Calculated properties

DFT-r2SCAN run on Ba₄SrAl₅Sn [P-6m2] finished: mean interband ε2 from 800 to 2500 nm = 22